First-principles data

Compound	Space group	Case	Method	Result	lab value
TaB2	I41/amd	(100) surface, 7.9 Å film	HISS	theoretical energy band gap 0.00 eV	bulk TaB2 (phase not stated): band gap 0 eV (metallic, no gap)
Ni2AgSn4	R-3m	-	HSE12s	mean density of states in a window of roughly ±0.2 eV centred on E_F 0.276 states/eV per atom	-
Mg2Rh	P-62m	(10-10) surface, 12.9 Å film	rev-vdW-DF2	workfunction 3.85 eV	-
NbW3CN3	P-6m2	Ta substituting for W (Ta_{W}), on 1 of 9 sublattice sites	AM05	mean density of states in a window of roughly ±0.4 eV centred on E_F 0.322 states/eV per atom	-
ecandrewsite (ZnTiO3)	-	As substituting for Ti (As_{Ti}), on 1 of 8 sublattice sites	EV93	total spin moment m_s of the cell 0.996 Bohr magnetons; max. atomic spin moment m_s 0.243 Bohr magnetons	-
(11-20) Pd2AgCuIn surface	R3m	d_slab = 8.7 Å	PBEsol	theoretical energy band gap 0.00 eV	-
Ir2BiAsS2	P2_1	-	HSE06	Θ_D (elastic) 376.8 K	-
RhSi2	C2/m	Ni substituting for Rh (Ni_{Rh}), on 1 of 12 sublattice sites	HSE06	energy of substitution 0.78 eV	-